Computed values

At the N12-SX level, MnLaNP in P4/nmm, No. 129 shows a calculated E_gap of 0.00 eV.